formula; symmetry; functional; remark; result
Pm2TeS2; P-3m1; HSE; 4f levels left out; "theoretical least direct gap 2.76 eV; theoretical band gap with spin-orbit coupling 2.27 eV; theoretical least direct gap with spin-orbit coupling 2.65 eV"
Tl2HoYSe4; P2/m; HSE; 4f levels left out; "theoretical least direct gap 1.84 eV; theoretical band gap with spin-orbit coupling 1.60 eV; theoretical least direct gap with spin-orbit coupling 1.79 eV"
ilinskite (NaCu5O2(SeO3)2Cl3); -; r2SCAN+U; -; theoretical least direct gap 1.64 eV
Cr2VS4; C2/m; HSE; -; theoretical least direct gap 1.68 eV
K2In3; I4/mmm; r²SCAN; -; theoretical least direct gap 0.52 eV
RbRuS2; C2/c; HSE; -; theoretical least direct gap 1.14 eV
K3PuBr7; Cm; HSE; -; theoretical least direct gap 1.21 eV
KLi3Pa2Se6; C2/m; HSE; -; theoretical least direct gap 2.09 eV